At the harmonic transition-state theory on r²SCAN+rVV10//rev-vdW-DF2 level, the decomposition of surface-bound MoBr4 to surface-bound MoBr3 and Br on Mo(110) with 10.7 coadsorbed CO per nm² (1.12 nm² cell) (remark: the same calculation in rev-vdW-DF2 missed its lab check on clean surfaces' barriers; any barrier to entering the layer is left out; may be too fast, as any rise to the separated fragments isn't counted) shows a log10(reaction probability per collision from the gas) at 300 °C, site blocking by the layer ignored of 0.0.
At the harmonic transition-state theory on optB88-vdW//rev-vdW-DF2 level, the reaction RhCl(PF3)2* → Rh(PF3)2* + Cl* on Rh(211) precovered with 7.9 O per nm² (1.78 nm² cell) (remark: the same calculation in rev-vdW-DF2 missed its lab check on clean surfaces' barriers; the barrier may be far too high, as the path may not begin at the reactant's lowest pose; the saddle has no imaginary mode on a rigid slab; the layer rearranges into a higher form than its reference, and a lower one may exist; may be too fast, as any rise to the separated fragments isn't counted) shows a log10(reaction probability per collision from the gas) at 300 °C, site blocking by the layer ignored of 0.0.
According to harmonic transition-state theory on r²SCAN+rVV10//rev-vdW-DF2, the reaction HCOOH* → HCO* + OH* on Ru(10-15) precovered with 8.9 O per nm² (1.35 nm² cell) (remark: the same calculation in rev-vdW-DF2 missed its lab check on clean surfaces' barriers; the barrier may be too high, as the path starts above the reactants' lowest state; the layer rearranges into a higher form than its reference, and a lower one may exist; the search may have missed a lower arrangement of the layer; any barrier to entering the layer is left out) has a log10(reaction probability per collision from the gas) at 300 °C, site blocking by the layer ignored of -5.6.
According to harmonic transition-state theory on RPBE//rev-vdW-DF2, the reaction O3* → O2* + O* on Ir(111) precovered with 9.7 O per nm² (1.03 nm² cell) (remark: the layer rearranges into a higher form than its reference, and a lower one may exist; the search may have missed a lower arrangement of the layer; the barrier may be too low, as DFT didn't follow the whole path; any barrier to entering the layer is left out) has a log10(reaction probability per collision from the gas) at 300 °C, site blocking by the layer ignored of -0.1.